Simulation summary

Calculations on an In_{Zn} center in rhombohedral YSc₂Pd₄Zn (R3̄m, no. 166) (1 in 4) with GAM yield a density of states within about 0.4 eV of the Fermi energy of 0.724 states/eV per atom.
With HSE06, we obtain for tetragonal TaS₂ (P4₂/mnm, no. 136) a density of states within about 0.4 eV of the Fermi energy of 0.379 states/eV per atom.
With optPBE-vdW, we obtain for monoclinic InCu₅ (Pm, no. 6) a density of states within about 0.4 eV of the Fermi energy of 0.307 states/eV per atom.
Calculations on monoclinic Sr₃Pt₈Zn (Cm, no. 8) with SOGGA11 yield a density of states within about 0.4 eV of the Fermi energy of 0.492 states/eV per atom.
With HSE06, we obtain for a neutral Vac_{Zr} center (site 2 of 2) in orthorhombic Hf₄Zr₂C₃N₃ (Pmm2, no. 25) (24-atom cell) a density of states within about 0.4 eV of the Fermi energy of 0.106 states/eV per atom.
With r2SCAN, we obtain for a neutral Pt-on-Zr antisite (4-fold site) in Zr6PtGe2 (P31m) (27-atom cell) a density of states within about 0.4 eV of the Fermi energy of 0.812 states/eV per atom.
Calculations on a W_{Cr} center in tetragonal V₃Cr₂ (I4/mmm, no. 139) (1 in 10) with PBEsol yield a density of states within about 0.4 eV of the Fermi energy of 1.158 states/eV per atom.
Calculations on Mn substituting for Pt in PtAu2Zn (I-4m2) (1 in 8) with r2SCAN yield a density of states within about 0.4 eV of the Fermi energy of 0.270 states/eV per atom, a spin polarization ratio near the Fermi energy of -9.13 %, a total spin moment per cell of 4.471 μ_B and a maximum site-projected spin moment of 4.311 μ_B.
With HSE03, we obtain for ScTiN (Pnma) a density of states within about 0.4 eV of the Fermi energy of 0.576 states/eV per atom.
With HSE06, we obtain for a neutral Vac_{Ga} center (site 2 of 3) in tetragonal Sr₂Rh₃PtGa₄ (P4̄m2, no. 115) (30-atom cell) a density of states within about 0.4 eV of the Fermi energy of 0.288 states/eV per atom.
With PBEsol, we obtain for a Sb_{Si} center (site 1 of 2) in hexagonal Ba₂NiSi₃ (P6̄2m, no. 189) (1 in 18) a density of states within about 0.4 eV of the Fermi energy of 0.381 states/eV per atom.
Calculations on a Fe_{Co} center (next to 4 Al and 4 Co) in cubic Co₃Al (Fm3̄m, no. 225) (1 in 24) with SOGGA yield a density of states within about 0.4 eV of the Fermi energy of 1.177 states/eV per atom, a spin polarization ratio near the Fermi energy of -64.26 %, a total spin moment per cell of 33.65 μ_B and a maximum site-projected spin moment of 2.151 μ_B.
Calculations on a neutral C_{Ni} center in tetragonal Ca₂NiAgC (P4/mmm, no. 123) (30-atom cell) with HISS yield a density of states within about 0.4 eV of the Fermi energy of 0.289 states/eV per atom.
With HSE06, we obtain for monoclinic PtAuAl₂ (P2₁/c, no. 14) a density of states within about 0.4 eV of the Fermi energy of 0.178 states/eV per atom.
Calculations on tetragonal ZrCuGeAs (P4/nmm, no. 129) with HSE06 yield a density of states within about 0.4 eV of the Fermi energy of 0.155 states/eV per atom.
Calculations on a B_{C} center (next to 3 C) in orthorhombic GeSiC₃ (Imm2, no. 44) (1 in 30) with GFN1-xTB (tight binding) yield a density of states within about 0.4 eV of the Fermi energy of 0.088 states/eV per atom.
With AM05, we obtain for a Co_{Fe} center (site 1 of 3) in tetragonal Fe₆Pt₃PdNi₂ (P4/mmm, no. 123) (16.7% Co) a density of states within about 0.4 eV of the Fermi energy of 0.929 states/eV per atom, a spin polarization ratio near the Fermi energy of -54.19 %, a total spin moment per cell of 18.44 μ_B and a maximum site-projected spin moment of 2.833 μ_B.
Calculations on trigonal ZrTa₃Al₂C₂ (P3m1, no. 156) with HSE06 yield a density of states within about 0.4 eV of the Fermi energy of 0.265 states/eV per atom.
With PBEsol, we obtain for a Rh_{Nb} center (12-fold site) in tetragonal Nb₅Se₄ (I4/m, no. 87) (1 in 15) a density of states within about 0.4 eV of the Fermi energy of 0.554 states/eV per atom.
Calculations on a neutral Vac_{Sc} center (site 2 of 2) in monoclinic Sc₆ZnSe₅ (C2/m, no. 12) (36-atom cell) with vdW-DF2 yield a density of states within about 0.4 eV of the Fermi energy of 0.484 states/eV per atom.
Calculations on a neutral Zr-on-Ga antisite in Zr4CuGa (I422) (24-atom cell) with r2SCAN yield a density of states within about 0.4 eV of the Fermi energy of 0.938 states/eV per atom.
With PBEsol, we obtain for tetragonal MgZr₂Ti (P4/mmm, no. 123) a density of states within about 0.4 eV of the Fermi energy of 0.927 states/eV per atom.
Calculations on orthorhombic Fe₄CoB₂Si (Fmmm, no. 69) with PBEsol (remark: doubtful: it relaxed to a cell whose proportions differ from the given one's by over 8%) yield a density of states within about 0.4 eV of the Fermi energy of 0.982 states/eV per atom, a spin polarization ratio near the Fermi energy of -41.48 % and a maximum site-projected spin moment of 1.460 μ_B.
Calculations on orthorhombic TaW₃Se₆Te₂ (Pmm2, no. 25) with r2SCAN-L yield a density of states within about 0.4 eV of the Fermi energy of 0.247 states/eV per atom.